Simulation summary

3C-SiC [F-43m], Ba on C's site, charge +4, no free-carrier scattering by HSE06 (partly with r2SCAN force constants) + T-matrix and Boltzmann transport (remark: the same calculation in r2SCAN missed its lab check on dopants that give free carriers; the defect's scattering is probably a little low; from a small supercell, whose images affect the defect strongly) → lattice thermal conductivity (LTC) with 1 × 10^17 defects/cm^3 at T = 300 K 535 W/m-K, κ_L at 300 K with 1 × 10¹⁸ defects/cm³ 510 W/m-K, κ_lat(300 K) at a defect concentration of 1×10¹⁹ cm⁻³ 386 W/m-K, κ_L at 300 K with 1 × 10²⁰ defects/cm³ 149 W/m-K
rhodium aluminide [Pm-3m, no. 221], freestanding 0.63 nm (110) film, 3 layers of atoms, upper face decorated with ordered nitrogen adatoms at an areal density of 8 nm⁻² by r2SCAN (remark: not checked against measurements; magnetic here, unlike the bulk, perhaps spuriously; the adsorbed layer is unstable against desorbing as molecules) → surface binding energy per adsorbed N atom with respect to ½ N2 (negative if favourable, not ZPE-corrected) 0.69 eV
silicon, interstitial N atom, uncharged, spin moment 1 μ_B per defect, 1e20 defects per cm³ by HSE06 (partly with r2SCAN force constants) + T-matrix and Boltzmann transport (remark: the same calculation in r2SCAN missed its lab check; leaves out scattering by the defect's spin or reorientation; from a small supercell, whose images affect the defect strongly) → lattice thermal conductivity reduction at 300 K 40 %, thermal resistivity increment ΔW (300 K) 3.8 m K/kW
3-layer WSe2 with AbA BcB CaC stacking, anions in capital letters, lowest plane first, gate-doped equally from both sides, carrier distribution at 300 K, atoms not allowed to move by rev-vdW-DF2 (remark: not checked against measurements) → carrier fraction in layer 1 (counted from the bottom) at 1×10¹³ cm⁻² electron doping 0.38, carrier fraction in layer 2 (counted from the bottom) at 1×10¹³ cm⁻² electron doping 0.43, carrier fraction in layer 3 (counted from the bottom) at 1×10¹³ cm⁻² electron doping 0.19, carrier fraction in layer 1 (counted from the bottom) at 3×10¹³ cm⁻² electron doping 0.37, carrier fraction in layer 2 (counted from the bottom) at 3×10¹³ cm⁻² electron doping 0.40, carrier fraction in layer 3 (counted from the bottom) at 3×10¹³ cm⁻² electron doping 0.23
aqueous-phase attack of the OH⁻ ion that cleaves the Si–N bond of Si(NH2)(OH)2-N(SiH3)2 (a cluster representing silicon nitride), 3 additional explicit H₂O, etchant at 1 mol L⁻¹, associative reaction path by LC-ωPBE-D3(BJ)/SMD//B3LYP-D4 (remark: this method missed its lab check) → G(reactant complex) − G(separated reactants) at 25 °C 2.3 kJ/mol, activation free energy ΔG‡ from the isolated reactants to TS1 at 25 °C (H transfer with formation of the Si-O bond) 48.5 kJ/mol, relative Gibbs energy of intermediate 1 (adduct, 25 °C, separated reactants = 0) 25.0 kJ/mol, relative Gibbs energy of TS2 (hydrogen transfer, 25 °C, separated reactants as zero) 40.2 kJ/mol, Gibbs free energy of the second intermediate (adduct) relative to the separated reactants at 25 °C 23.8 kJ/mol, Gibbs energy ΔG at 25 °C of the third intermediate (an adduct) referenced to infinitely separated reactants 5.8 kJ/mol
Pd7P3 [R-3, no. 148] by optB88-vdW//rev-vdW-DF2 (remark: not checked against measurements; counts from a falsely ferromagnetic state of an element) → harmonic formation enthalpy at 298 K relative to solid Pd and black P -0.422 eV atom⁻¹
gas-phase dissociative ionization e⁻ + GeF4(py) → GeF3(py) + F⁺ + 2 e⁻, py: pyridine by r2SCAN-D4//ωB97X-D3(BJ) (remark: not checked against measurements) → thermochemical threshold at 0 K 22.83 eV
gaseous InMe3(py), name: trimethyl(pyridine)indium by ωB97X-D3(BJ) → centre-to-ligand In–C distance 2.167 Å, distance between the indium and nitrogen atoms 2.377 Å, angle between two In–C bonds 119 deg, smallest C–In–N bond angle 96 deg, widest angle at indium between In–C and In–N bonds 97 deg
the reaction Ru(acac)3* → Ru(CH3C(O)CHC(CH2)O)(acac)2* + H* on Ru(0001) precovered with 5.0 H per nm², 1.59 nm² cell, acac: acetylacetonate by harmonic transition-state theory on rev-vdW-DF2 (remark: this method missed its lab check on clean surfaces' barriers; the search may have missed a lower arrangement of the layer; may be too fast, as any rise to the separated fragments isn't counted) → log₁₀ of the forward rate constant k_f (s⁻¹) at 200 °C 12.3, log₁₀ of the forward rate constant k_f (s⁻¹) at 300 °C 12.3, log₁₀ of the forward rate constant k_f (s⁻¹) at 400 °C 12.3
amorphous Al2O3 with a surface fluorine density of 7.2 nm⁻², surface Al atom (bonded to F and 4 O, and to F of the adsorbate; 1.6 Å below the adsorbate-free surface's top heavy atom) beside intact adsorbed ClF3, θ = 0.90 nm⁻² by r2SCAN+rVV10 (remark: one small patch, and a learned potential made the glass; the surface is metastable, as it has a lower form; partly dissociated, with a bond stretched by over 18%; a bond of the surface opens) → bonded Al–F distance 1.81 Å, distance from Al to its nearest bonded O neighbour 1.85 Å, largest bonded Al–O distance 2.26 Å, surface–adsorbate Al–F bond length 1.78 Å
indium [I4/mmm, no. 139], body-centred tetragonal structure, in tension along [001], other stresses relaxed by r2SCAN (remark: in r2SCAN the structure is unstable, or nearly so, even before it's strained) → relative change in volume ΔV/V_0 under 1% tensile strain 0.1 %, relative change in volume ΔV/V_0 under 2.5% tensile strain 0.4 %, relative change in volume ΔV/V_0 under 5% tensile strain 0.9 %, relative change in volume ΔV/V_0 under 7.5% tensile strain 1.7 %, relative change in volume ΔV/V_0 under 10% tensile strain 2.6 %, relative change in volume ΔV/V_0 under 12.5% tensile strain 3.6 %
gas-phase reaction TiI(NMe2)3 → TiI(NMe2)2 + NMe2 by ωB97M(2)//PBE0-D3(BJ) (remark: not checked against measurements) → bond dissociation enthalpy (BDE) at 298 K 352.8 kJ/mol